Task: estimate the r2SCAN+rVV10 result for polar Pca2₁ HfO$_{2}$ containing Be on 3.12% of cation sites together with compensating O-site vacancies on 1.56% of O sites ((111) film, -2% biaxial strain, Hf$_{31}$BeO$_{63}$ SQS cell, single domain, axis 1 = long axis, axis 3 ∥ P (fluorite reference)) (remark: not checked against measurements).
Answer: elastic stiffness coefficient c11 (Voigt notation) 426 GPa, elastic stiffness coefficient c22 (Voigt notation) 408 GPa, elastic stiffness coefficient c33 (Voigt notation) 376 GPa, elastic stiffness coefficient c23 (Voigt notation) 137 GPa, elastic stiffness coefficient c13 (Voigt notation) 138 GPa and elastic stiffness coefficient c12 (Voigt notation) 180 GPa

Q: What does r2SCAN+rVV10 give for cation-codoped polar orthorhombic Hf$_{0.5}$Zr$_{0.5}$O$_{2}$ containing La (12.5% of cation sites) and Mo (6.25% of cation sites) (σ = 0, Hf$_{13}$Zr$_{13}$La$_{4}$Mo$_{2}$O$_{64}$ SQS (one configuration), monodomain, direction 1 = longest axis, direction 3 = +P defined from the fluorite structure) (remark: not checked against measurements)?
A: The elastic stiffness coefficient c11 (Voigt notation) is 264 GPa, the elastic stiffness coefficient c22 (Voigt notation) is 333 GPa, the elastic stiffness coefficient c33 (Voigt notation) is 332 GPa, the elastic stiffness coefficient c23 (Voigt notation) is 126 GPa, the elastic stiffness coefficient c13 (Voigt notation) is 91 GPa and the elastic stiffness coefficient c12 (Voigt notation) is 114 GPa.

Q: What does r2SCAN+rVV10 give for cation-codoped polar orthorhombic HfO$_{2}$ containing Sr (6.25% of cation sites) and Ta (12.5% of cation sites) (σ = 0, Hf$_{26}$Ta$_{4}$Sr$_{2}$O$_{64}$ SQS (one configuration), monodomain, direction 1 = longest axis, direction 3 = +P defined from the fluorite structure) (remark: not checked against measurements)?
A: The elastic stiffness coefficient c11 (Voigt notation) is 344 GPa, the elastic stiffness coefficient c22 (Voigt notation) is 387 GPa, the elastic stiffness coefficient c33 (Voigt notation) is 395 GPa, the elastic stiffness coefficient c23 (Voigt notation) is 133 GPa, the elastic stiffness coefficient c13 (Voigt notation) is 111 GPa and the elastic stiffness coefficient c12 (Voigt notation) is 136 GPa.

Q: What does r2SCAN+rVV10 give for polar Pca2₁ Hf$_{0.5}$Zr$_{0.5}$O$_{2}$ containing Ba on 6.25% of cation sites together with compensating O-site vacancies on 3.12% of O sites ((111) film, 0% biaxial strain, Hf$_{15}$Zr$_{15}$Ba$_{2}$O$_{62}$ SQS cell, single domain, axis 1 = long axis, axis 3 ∥ P (fluorite reference)) (remark: not checked against measurements)?
A: The elastic stiffness coefficient c11 (Voigt notation) is 353 GPa, the elastic stiffness coefficient c22 (Voigt notation) is 325 GPa, the elastic stiffness coefficient c33 (Voigt notation) is 336 GPa, the elastic stiffness coefficient c23 (Voigt notation) is 106 GPa, the elastic stiffness coefficient c13 (Voigt notation) is 104 GPa and the elastic stiffness coefficient c12 (Voigt notation) is 128 GPa.

Task: estimate the DFT-LDA result for wurtzite-type AlN with gallium substituted on 4.17% and gadolinium on 4.17% of the cation sites (zero stress, one Al$_{44}$Ga$_{2}$Gd$_{2}$N$_{48}$ special quasirandom structure (SQS), single-domain) (remark: not checked against measurements).
Answer: elastic stiffness coefficient c11 (Voigt notation) 366 GPa, elastic stiffness coefficient c12 (Voigt notation) 143 GPa, elastic stiffness coefficient c13 (Voigt notation) 117 GPa, elastic stiffness coefficient c33 (Voigt notation) 348 GPa and elastic stiffness coefficient c44 (Voigt notation) 105 GPa

Q: What does r2SCAN+rVV10 give for wurtzite-type ZnO with sodium substituted on 25% and boron on 25% of the cation sites (zero stress, one Zn$_{24}$Na$_{12}$B$_{12}$O$_{48}$ special quasirandom structure (SQS), single-domain) (remark: not checked against measurements)?
A: The elastic stiffness coefficient c11 (Voigt notation) is 129 GPa, the elastic stiffness coefficient c12 (Voigt notation) is 78 GPa, the elastic stiffness coefficient c13 (Voigt notation) is 66 GPa, the elastic stiffness coefficient c33 (Voigt notation) is 106 GPa and the elastic stiffness coefficient c44 (Voigt notation) is 26 GPa.

Q: What does r²SCAN give for polar orthorhombic (Pca21) ZrO2 with Sc on 12.5% of the cation sites and Mo on 6.25% of the cation sites (stress-free, one quasi-random Zr26Sc4Mo2O64 cell, single domain, axis 1 the long one and 3 along the polarization as counted from fluorite) (remark: not checked against measurements)?
A: The elastic stiffness coefficient c11 (Voigt notation) is 265 GPa, the elastic stiffness coefficient c22 (Voigt notation) is 340 GPa, the elastic stiffness coefficient c33 (Voigt notation) is 351 GPa, the elastic stiffness coefficient c23 (Voigt notation) is 103 GPa, the elastic stiffness coefficient c13 (Voigt notation) is 63 GPa and the elastic stiffness coefficient c12 (Voigt notation) is 90 GPa.

Task: estimate the r²SCAN result for non-centrosymmetric orthorhombic Pca21 HfO$_{2}$ with S on 6.25% of the anion positions (unstressed Hf$_{32}$O$_{60}$S$_{4}$ supercell, single-domain, long axis labelled 1, positive 3 along the polarization relative to the fluorite parent phase) (remark: not checked against measurements).
Answer: elastic stiffness coefficient c11 (Voigt notation) 364 GPa, elastic stiffness coefficient c22 (Voigt notation) 352 GPa, elastic stiffness coefficient c33 (Voigt notation) 346 GPa, elastic stiffness coefficient c23 (Voigt notation) 127 GPa, elastic stiffness coefficient c13 (Voigt notation) 105 GPa and elastic stiffness coefficient c12 (Voigt notation) 161 GPa

Q: What does HSE give for polar orthorhombic (Pca21) ZrO2 with Sc on 3.12% of the cation sites and H on 1.56% of the anion sites (stress-free, one quasi-random Zr31ScO63H cell, single domain, axis 1 the long one and 3 along the polarization as counted from fluorite) (remark: not checked against measurements)?
A: The elastic stiffness coefficient c11 (Voigt notation) is 352 GPa, the elastic stiffness coefficient c22 (Voigt notation) is 398 GPa, the elastic stiffness coefficient c33 (Voigt notation) is 395 GPa, the elastic stiffness coefficient c23 (Voigt notation) is 129 GPa, the elastic stiffness coefficient c13 (Voigt notation) is 100 GPa and the elastic stiffness coefficient c12 (Voigt notation) is 134 GPa.

Task: estimate the r2SCAN+rVV10 result for cation-codoped polar orthorhombic ZrO$_{2}$ containing Ge (3.12% of cation sites) and Sn (3.12% of cation sites) (σ = 0, Zr$_{30}$GeSnO$_{64}$ SQS (one configuration), monodomain, direction 1 = longest axis, direction 3 = +P defined from the fluorite structure) (remark: not checked against measurements).
Answer: elastic stiffness coefficient c11 (Voigt notation) 315 GPa, elastic stiffness coefficient c22 (Voigt notation) 372 GPa, elastic stiffness coefficient c33 (Voigt notation) 371 GPa, elastic stiffness coefficient c23 (Voigt notation) 122 GPa, elastic stiffness coefficient c13 (Voigt notation) 88 GPa and elastic stiffness coefficient c12 (Voigt notation) 118 GPa

Task: estimate the DFT-LDA result for polar orthorhombic (Pca21) Hf0.75Zr0.25O2 with Ca on 6.25% of the cation sites and compensating vacancies on 3.12% of the O sites (stress-free, one quasi-random Hf23Zr7Ca2O62 cell, single domain, axis 1 the long one and 3 along the polarization as counted from fluorite) (remark: not checked against measurements).
Answer: elastic stiffness coefficient c11 (Voigt notation) 383 GPa, elastic stiffness coefficient c22 (Voigt notation) 379 GPa, elastic stiffness coefficient c33 (Voigt notation) 380 GPa, elastic stiffness coefficient c23 (Voigt notation) 133 GPa, elastic stiffness coefficient c13 (Voigt notation) 134 GPa and elastic stiffness coefficient c12 (Voigt notation) 162 GPa

Task: estimate the HSE result for wurtzite-type GaN with beryllium substituted on 12.5% and germanium on 12.5% of the cation sites (zero stress, one Ga$_{36}$Be$_{6}$Ge$_{6}$N$_{48}$ special quasirandom structure (SQS), single-domain) (remark: not checked against measurements).
Answer: elastic stiffness coefficient c11 (Voigt notation) 371 GPa, elastic stiffness coefficient c12 (Voigt notation) 127 GPa, elastic stiffness coefficient c13 (Voigt notation) 93 GPa, elastic stiffness coefficient c33 (Voigt notation) 391 GPa and elastic stiffness coefficient c44 (Voigt notation) 104 GPa

Task: estimate the r2SCAN+rVV10 result for wurtzite-type GaN with calcium substituted on 16.7% and zirconium on 16.7% of the cation sites ((0001) film, equibiaxial strain 0%, one SQS realization (Ga$_{32}$Ca$_{8}$Zr$_{8}$N$_{48}$), single polarization domain) (remark: not checked against measurements).
Answer: elastic stiffness coefficient c11 (Voigt notation) 242 GPa, elastic stiffness coefficient c12 (Voigt notation) 126 GPa, elastic stiffness coefficient c13 (Voigt notation) 113 GPa, elastic stiffness coefficient c33 (Voigt notation) 216 GPa and elastic stiffness coefficient c44 (Voigt notation) 64 GPa

Task: estimate the GGA-PBEsol result for wurtzite-type GaN with beryllium substituted on 16.7% and germanium on 16.7% of the cation sites (zero stress, one Ga$_{32}$Be$_{8}$Ge$_{8}$N$_{48}$ special quasirandom structure (SQS), single-domain) (remark: not checked against measurements).
Answer: elastic stiffness coefficient c11 (Voigt notation) 347 GPa, elastic stiffness coefficient c12 (Voigt notation) 119 GPa, elastic stiffness coefficient c13 (Voigt notation) 88 GPa, elastic stiffness coefficient c33 (Voigt notation) 383 GPa and elastic stiffness coefficient c44 (Voigt notation) 96 GPa

Q: What does r2SCAN+rVV10 give for polar orthorhombic (Pca21) Hf0.5Zr0.5O2 with Al on 3.12% of the cation sites and H on 1.56% of the anion sites (stress-free, one quasi-random Zr16Hf15AlO63H cell, single domain, axis 1 the long one and 3 along the polarization as counted from fluorite) (remark: not checked against measurements)?
A: The elastic stiffness coefficient c11 (Voigt notation) is 379 GPa, the elastic stiffness coefficient c22 (Voigt notation) is 394 GPa, the elastic stiffness coefficient c33 (Voigt notation) is 380 GPa, the elastic stiffness coefficient c23 (Voigt notation) is 128 GPa, the elastic stiffness coefficient c13 (Voigt notation) is 112 GPa and the elastic stiffness coefficient c12 (Voigt notation) is 147 GPa.

Task: estimate the r²SCAN result for polar orthorhombic Hf$_{0.5}$Zr$_{0.5}$O$_{2}$ whose cation sites are 6.25% La and 6.25% Gd, with 3.12% of the O sites vacant to compensate (σ = 0, Hf$_{14}$Zr$_{14}$La$_{2}$Gd$_{2}$O$_{62}$ SQS (one configuration), monodomain, direction 1 = longest axis, direction 3 = +P defined from the fluorite structure) (remark: not checked against measurements).
Answer: elastic stiffness coefficient c11 (Voigt notation) 306 GPa, elastic stiffness coefficient c22 (Voigt notation) 358 GPa, elastic stiffness coefficient c33 (Voigt notation) 364 GPa, elastic stiffness coefficient c23 (Voigt notation) 129 GPa, elastic stiffness coefficient c13 (Voigt notation) 108 GPa and elastic stiffness coefficient c12 (Voigt notation) 129 GPa

Task: estimate the r²SCAN result for wz-ZnO with a cation-site Cd concentration of 8.33% ((0001) film, equibiaxial strain +1%, one SQS realization (Zn$_{44}$Cd$_{4}$O$_{48}$), single polarization domain) (remark: not checked against measurements).
Answer: elastic stiffness coefficient c11 (Voigt notation) 199 GPa, elastic stiffness coefficient c12 (Voigt notation) 121 GPa, elastic stiffness coefficient c13 (Voigt notation) 107 GPa, elastic stiffness coefficient c33 (Voigt notation) 188 GPa and elastic stiffness coefficient c44 (Voigt notation) 38 GPa

Q: What does DFT-LDA give for Pca2₁ HfO$_{2}$ with 3.12% Y on cation sites and 1.56% F on anion sites (σ = 0, Hf$_{31}$YO$_{63}$F SQS (one configuration), monodomain, direction 1 = longest axis, direction 3 = +P defined from the fluorite structure) (remark: not checked against measurements)?
A: The elastic stiffness coefficient c11 (Voigt notation) is 424 GPa, the elastic stiffness coefficient c22 (Voigt notation) is 413 GPa, the elastic stiffness coefficient c33 (Voigt notation) is 398 GPa, the elastic stiffness coefficient c23 (Voigt notation) is 140 GPa, the elastic stiffness coefficient c13 (Voigt notation) is 134 GPa and the elastic stiffness coefficient c12 (Voigt notation) is 171 GPa.

Task: estimate the HSE result for cation-codoped polar orthorhombic Hf$_{0.5}$Zr$_{0.5}$O$_{2}$ containing Ca (3.12% of cation sites) and W (3.12% of cation sites) (σ = 0, Hf$_{15}$Zr$_{15}$CaWO$_{64}$ SQS (one configuration), monodomain, direction 1 = longest axis, direction 3 = +P defined from the fluorite structure) (remark: not checked against measurements).
Answer: elastic stiffness coefficient c11 (Voigt notation) 310 GPa, elastic stiffness coefficient c22 (Voigt notation) 393 GPa, elastic stiffness coefficient c33 (Voigt notation) 384 GPa, elastic stiffness coefficient c23 (Voigt notation) 124 GPa, elastic stiffness coefficient c13 (Voigt notation) 84 GPa and elastic stiffness coefficient c12 (Voigt notation) 118 GPa

Task: estimate the GGA-PBEsol result for wurtzite Zn0.67Mg0.33O with Sr on 16.7% of the cation sites (stress-free, one quasi-random Zn24Mg16Sr8O48 cell, single domain) (remark: not checked against measurements).
Answer: elastic stiffness coefficient c11 (Voigt notation) 150 GPa, elastic stiffness coefficient c12 (Voigt notation) 93 GPa, elastic stiffness coefficient c13 (Voigt notation) 87 GPa, elastic stiffness coefficient c33 (Voigt notation) 150 GPa and elastic stiffness coefficient c44 (Voigt notation) 33 GPa

Task: estimate the r²SCAN result for polar orthorhombic (Pca21) ZrO$_{2}$ with Sn on 6.25% of the cation sites ((001) film, 0% biaxial strain, Zr$_{30}$Sn$_{2}$O$_{64}$ SQS cell, single domain, axis 1 = long axis, axis 3 ∥ P (fluorite reference)) (remark: not checked against measurements).
Answer: elastic stiffness coefficient c11 (Voigt notation) 291 GPa, elastic stiffness coefficient c22 (Voigt notation) 374 GPa, elastic stiffness coefficient c33 (Voigt notation) 366 GPa, elastic stiffness coefficient c23 (Voigt notation) 114 GPa, elastic stiffness coefficient c13 (Voigt notation) 70 GPa and elastic stiffness coefficient c12 (Voigt notation) 107 GPa

Q: What does GGA-PBEsol give for cation-codoped polar orthorhombic ZrO$_{2}$ containing La (12.5% of cation sites) and W (6.25% of cation sites) (σ = 0, Zr$_{26}$La$_{4}$W$_{2}$O$_{64}$ SQS (one configuration), monodomain, direction 1 = longest axis, direction 3 = +P defined from the fluorite structure) (remark: not checked against measurements)?
A: The elastic stiffness coefficient c11 (Voigt notation) is 274 GPa, the elastic stiffness coefficient c22 (Voigt notation) is 315 GPa, the elastic stiffness coefficient c33 (Voigt notation) is 322 GPa, the elastic stiffness coefficient c23 (Voigt notation) is 124 GPa, the elastic stiffness coefficient c13 (Voigt notation) is 97 GPa and the elastic stiffness coefficient c12 (Voigt notation) is 116 GPa.

Task: estimate the DFT-LDA result for wurtzite-type GaN with calcium substituted on 12.5% and germanium on 12.5% of the cation sites (zero stress, one Ga$_{36}$Ca$_{6}$Ge$_{6}$N$_{48}$ special quasirandom structure (SQS), single-domain) (remark: not checked against measurements).
Answer: elastic stiffness coefficient c11 (Voigt notation) 295 GPa, elastic stiffness coefficient c12 (Voigt notation) 130 GPa, elastic stiffness coefficient c13 (Voigt notation) 104 GPa, elastic stiffness coefficient c33 (Voigt notation) 311 GPa and elastic stiffness coefficient c44 (Voigt notation) 77 GPa

Q: What does GGA-PBEsol give for wurtzite GaN with Sr on 4.17% of the cation sites and Ge on 4.17% of the cation sites (stress-free, one quasi-random Ga44Sr2Ge2N48 cell, single domain) (remark: not checked against measurements)?
A: The elastic stiffness coefficient c11 (Voigt notation) is 314 GPa, the elastic stiffness coefficient c12 (Voigt notation) is 122 GPa, the elastic stiffness coefficient c13 (Voigt notation) is 96 GPa, the elastic stiffness coefficient c33 (Voigt notation) is 346 GPa and the elastic stiffness coefficient c44 (Voigt notation) is 83 GPa.

Task: estimate the DFT-LDA result for cation-codoped polar orthorhombic Hf$_{0.5}$Zr$_{0.5}$O$_{2}$ containing Ge (6.25% of cation sites) and Ce (6.25% of cation sites) (σ = 0, Hf$_{14}$Zr$_{14}$Ge$_{2}$Ce$_{2}$O$_{64}$ SQS (one configuration), monodomain, direction 1 = longest axis, direction 3 = +P defined from the fluorite structure) (remark: not checked against measurements).
Answer: elastic stiffness coefficient c11 (Voigt notation) 344 GPa, elastic stiffness coefficient c22 (Voigt notation) 383 GPa, elastic stiffness coefficient c33 (Voigt notation) 379 GPa, elastic stiffness coefficient c23 (Voigt notation) 140 GPa, elastic stiffness coefficient c13 (Voigt notation) 124 GPa and elastic stiffness coefficient c12 (Voigt notation) 142 GPa

Task: estimate the DFT-LDA result for wurtzite AlN with Sr on 25% of the cation sites and Ge on 25% of the cation sites (stress-free, one quasi-random Al24Sr12Ge12N48 cell, single domain) (remark: not checked against measurements).
Answer: elastic stiffness coefficient c11 (Voigt notation) 234 GPa, elastic stiffness coefficient c12 (Voigt notation) 117 GPa, elastic stiffness coefficient c13 (Voigt notation) 90 GPa, elastic stiffness coefficient c33 (Voigt notation) 248 GPa and elastic stiffness coefficient c44 (Voigt notation) 68 GPa

Task: estimate the DFT-LDA result for non-centrosymmetric orthorhombic Pca21 HfO$_{2}$ with S on 1.56% of the anion positions (unstressed Hf$_{32}$O$_{63}$S supercell, single-domain, long axis labelled 1, positive 3 along the polarization relative to the fluorite parent phase) (remark: not checked against measurements).
Answer: elastic stiffness coefficient c11 (Voigt notation) 424 GPa, elastic stiffness coefficient c22 (Voigt notation) 404 GPa, elastic stiffness coefficient c33 (Voigt notation) 385 GPa, elastic stiffness coefficient c23 (Voigt notation) 139 GPa, elastic stiffness coefficient c13 (Voigt notation) 132 GPa and elastic stiffness coefficient c12 (Voigt notation) 175 GPa

Task: estimate the DFT-LDA result for wurtzite-type AlN with strontium substituted on 12.5% and hafnium on 12.5% of the cation sites (zero stress, one Al$_{36}$Sr$_{6}$Hf$_{6}$N$_{48}$ special quasirandom structure (SQS), single-domain) (remark: not checked against measurements).
Answer: elastic stiffness coefficient c11 (Voigt notation) 277 GPa, elastic stiffness coefficient c12 (Voigt notation) 131 GPa, elastic stiffness coefficient c13 (Voigt notation) 113 GPa, elastic stiffness coefficient c33 (Voigt notation) 253 GPa and elastic stiffness coefficient c44 (Voigt notation) 78 GPa

Q: What does DFT-LDA give for wurtzite GaN with Zn on 12.5% of the cation sites and Ge on 12.5% of the cation sites (stress-free, one quasi-random Ga36Zn6Ge6N48 cell, single domain) (remark: not checked against measurements)?
A: The elastic stiffness coefficient c11 (Voigt notation) is 350 GPa, the elastic stiffness coefficient c12 (Voigt notation) is 135 GPa, the elastic stiffness coefficient c13 (Voigt notation) is 100 GPa, the elastic stiffness coefficient c33 (Voigt notation) is 389 GPa and the elastic stiffness coefficient c44 (Voigt notation) is 90 GPa.

Task: estimate the GGA-PBEsol result for wurtzite-type ZnO with sodium substituted on 25% and aluminum on 25% of the cation sites (zero stress, one Zn$_{24}$Na$_{12}$Al$_{12}$O$_{48}$ special quasirandom structure (SQS), single-domain) (remark: not checked against measurements).
Answer: elastic stiffness coefficient c11 (Voigt notation) 150 GPa, elastic stiffness coefficient c12 (Voigt notation) 83 GPa, elastic stiffness coefficient c13 (Voigt notation) 76 GPa, elastic stiffness coefficient c33 (Voigt notation) 148 GPa and elastic stiffness coefficient c44 (Voigt notation) 36 GPa